Formula  Space group  Functional  Result
monoclinic PtIrLa4  No. 15  r2SCAN meta-GGA  ρλ along the worst axis 28.4 ×10⁻¹⁶ Ω m²
tetragonal GaInLi2Te4  No. 82  r2SCAN+rVV10  energy above the convex hull 1 meV/atom; cohesive energy (E_coh) 3.10 eV per atom; density ρ 4.74 g cm⁻³; ΔE_f with SOC -0.724 eV per atom
tetragonal CuV2Sb3  No. 115  r2SCAN meta-GGA  magnitude of the V spin magnetic moment with spin-orbit coupling 1.16 Bohr magnetons; total spin moment M_spin with spin–orbit coupling (SOC) 2.16 μB per formula unit
tetragonal CuThAsO  No. 129  r2SCAN meta-GGA  g(E_F) 0.030 per eV per atom
C2H7N4O5PZn  P21/c  r2SCAN meta-GGA  r2SCAN band gap before spin-orbit correction 4.96 eV
tetragonal CdTl2GeTe4  No. 121  r2SCAN+rVV10  absolute value of the nuclear quadrupole coupling constant of germanium 1.88 MHz; highest Ge NQR frequency 0.314 MHz; electric field gradient V_zz at Te 44.2 ×10²¹ V/m²; EFG asymmetry (Te) 0.41
monoclinic Cr5Te4Se4  No. 12  r2SCAN meta-GGA  3d-projected electron count per Cr site in the occupied bands 4.8; occupied Cr 3d band center relative to the Fermi level -2.01 eV; 5s-projected electron count per Te site in the occupied bands 1.8; occupied Te 5s band center relative to the Fermi level -11.04 eV; 5p-projected electron count per Te site in the occupied bands 4.3; occupied Te 5p band center relative to the Fermi level -2.59 eV
triclinic AuFe2TlBr8  No. 2  r2SCAN+U+rVV10  net magnetization 0.00 μB/atom
tetragonal Zn4Ni5Co  No. 123  r2SCAN meta-GGA  ⟨q_Bader⟩(Co) 0.19 e; ⟨q_Bader⟩(Ni) -0.21 e; ⟨q_Bader⟩(Zn) 0.22 e
monoclinic Au3Ag2Pt2  No. 12  r2SCAN meta-GGA  5d-projected electron count per Pt site in the occupied bands 9.2; occupied Pt 5d band center relative to the Fermi level -2.45 eV; 4d-projected electron count per Ag site in the occupied bands 9.8; occupied Ag 4d band center relative to the Fermi level -4.48 eV; 5d-projected electron count per Au site in the occupied bands 9.8; occupied Au 5d band center relative to the Fermi level -4.27 eV
orthorhombic BeHgS2  No. 31  r2SCAN meta-GGA  electric field gradient V_zz at Be -0.13 ×10²¹ V/m²; EFG asymmetry (Be) 0.29; absolute value of the nuclear quadrupole coupling constant of beryllium 0.166 MHz; highest Be NQR frequency 0.084 MHz
monoclinic GdRbP4O12  No. 14  r2SCAN meta-GGA  net magnetization 0.39 μB/atom
monoclinic AgBa5  No. 12  r2SCAN meta-GGA  V/N 55.3 Å3/atom
tetragonal BaK2SiTe4  No. 121  r2SCAN+rVV10 shifted to the HSE06 gap  calculated E_onset − E_g 0.99 eV; optical absorption edge at 10 μm⁻¹ (direct transitions only) 3.08 eV; α at 589 nm (direct transitions only) 0.036 per μm; ideal solar cell efficiency for a 0.5 μm thick absorber with direct absorption only 6.8 %
orthorhombic AuCsSe  No. 63  r2SCAN+rVV10  effective mass of holes in the c direction 0.57 m_0; m_h* (∥ a) 0.88 m_0; effective hole mass parallel to b 3.4 m_0
Y8SiBi5  I-4  r2SCAN+rVV10  electric field gradient V_zz at Si 2.24 ×10²¹ V/m²; EFG asymmetry (Si) 0.00
tetragonal Ni4Co5  No. 139  r2SCAN meta-GGA  mean imaginary part of the interband dielectric function from 800 to 2500 nm 42
tetragonal AlFeNi2  No. 139  r2SCAN meta-GGA  absorptive part of the interband relative permittivity at 3 eV 12; absorptive part of the interband relative permittivity at 5 eV 6.3
Pd5Pt4In4  I4/m  r2SCAN meta-GGA  mean imaginary part of the interband dielectric function from 800 to 2500 nm 38
tetragonal RhNiCaGe2  No. 119  r2SCAN meta-GGA  3d-projected electron count per Ni site in the occupied bands 8.9; occupied Ni 3d band center relative to the Fermi level -2.21 eV; 4d-projected electron count per Rh site in the occupied bands 8.5; occupied Rh 4d band center relative to the Fermi level -3.12 eV; 4s-projected electron count per Ge site in the occupied bands 1.5; occupied Ge 4s band center relative to the Fermi level -9.30 eV
orthorhombic Ir4Hf3Sc  No. 47  r2SCAN meta-GGA  ρλ along the worst axis 17.3 ×10⁻¹⁶ Ω m²
monoclinic NaH3  No. 12  r2SCAN+rVV10 shifted to the HSE06 gap  optical absorption edge at 1 μm⁻¹ (direct transitions only) 4.95 eV; calculated E_onset − E_g 1.01 eV; optical absorption edge at 10 μm⁻¹ (direct transitions only) 5.33 eV; α at 589 nm (direct transitions only) 0.00 per μm; ideal solar cell efficiency for a 0.5 μm thick absorber with direct absorption only 0.0 %
monoclinic CsGeBr2F  No. 8  HSE06 hybrid DFT  calculated smallest direct gap 2.60 eV; calculated electronic band gap E_g with SOC included 2.55 eV
trigonal PtPdBa2O6  No. 164  r2SCAN meta-GGA  V/N 15.1 Å3/atom
monoclinic C9H18N4O5  No. 4  r2SCAN+rVV10  2p-projected electron count per C site in the occupied bands 2.6; centroid of the occupied C 2p PDOS (E_VBM = 0) -5.50 eV; 1s-projected electron count per H site in the occupied bands 0.6; centroid of the occupied H 1s PDOS (E_VBM = 0) -6.51 eV; 2p-projected electron count per O site in the occupied bands 4.8; centroid of the occupied O 2p PDOS (E_VBM = 0) -3.84 eV
K2ThRe2N6  C2/m  r2SCAN meta-GGA  ⟨q_Bader⟩(K) 0.84 e; ⟨q_Bader⟩(Th) 2.67 e; ⟨q_Bader⟩(Re) 1.80 e; ⟨q_Bader⟩(N) -1.32 e
rhombohedral Ru4V3Ge  No. 166  r2SCAN meta-GGA  net magnetization 0.23 μB/atom
NaMg2(SO3)2(OH)·H2O  P-1  r2SCAN+rVV10  m_h* (DOS) 6.2 m_0; N_v at 300 K 3.9e+20 per cm³; energy separation between the two highest valence bands 0.32 eV
monoclinic PdZnF5  No. 15  r2SCAN meta-GGA  net magnetization 0.00 μB/atom
orthorhombic Ga3AgMg2  No. 69  r2SCAN meta-GGA  L* (CIELAB colour) 90; color coordinate a* 3; CIE 1976 b* coordinate 2; C*_ab 4
YbB2O4Cl  P-1  r2SCAN meta-GGA  V/N 12.6 Å3/atom
trigonal CdCs3Ge2Br9  No. 164  r2SCAN+rVV10  electric field gradient V_zz at Cd -0.056 ×10²¹ V/m²; EFG asymmetry (Cd) 0.00; electric field gradient V_zz at Ge -0.087 ×10²¹ V/m²; EFG asymmetry (Ge) 0.00; absolute value of the nuclear quadrupole coupling constant of germanium 0.414 MHz; highest Ge NQR frequency 0.069 MHz